At the PBEsol level, one adsorbed Sn atom on an Pd(111) substrate shows a shortest distance to an Pd atom at the most stable adsorption site of 2.57 Å, an elevation above the unadsorbed surface's outermost atom at the energetically lowest site of 2.01 Å, a q_Bader at the most stable adsorption site of 0.68 e, a magnitude of the Hirshfeld atomic spin population N↑ − N↓ of the adatom at the minimum-energy site of 0.00 μ_B and an energy in the hcp hollow less that in the fcc hollow of -0.033 eV.